Crystal, Symmetry, System, Theory, Remark, Result
Cu3SbTe2Se2, C2, -, SG4, doubtful: it includes the strain energy of another functional's geometry, ΔEf -0.06 eV atom⁻¹
titanium niobium aluminum nitride Ti3NbAl2N2, "P3m1, no. 156", "Mn substituting for Ti (site 1 of 3), site fraction 1/12", r2SCAN meta-GGA, -, average DOS within approximately ±0.4 eV of the Fermi level 0.415 states/eV per atom; spin polarisation of the electronic states near the Fermi level 1.66 %; max. atomic spin moment ms 3.458 μB
Ti16Nb4C15N, Cm, -, r²SCAN-L, -, average DOS within approximately ±0.4 eV of the Fermi level 0.386 states/eV per atom
intermetallic CrPd14Ag, "P4/mmm, no. 123", "In substituting for Pd (site 1 of 5), site fraction 1/28", HSE06 hybrid DFT, doubtful, total spin moment per cell 1.141 μB
potassium iron oxide KFeO3, "R-3m, no. 166", -, DFT (PBEsol), -, ΔEf -1.34 eV atom⁻¹
cesium zinc arsenide CsZnAs, "P-6m2, no. 187", "(11-20) slab, film thickness 10.6 Å", PET-OMat-S (machine-learned potential), -, γ_surf 0.23 J/m²
SrSnO3, Imma, "Hf substituting for Sr, 1 in 8", r²SCAN+rVV10+SOC, -, substitutional energy 2.86 eV
lanthanum bismuth oxide LaBiO3, "P2_1/c, no. 14", -, r2SCAN meta-GGA, -, K0 54 GPa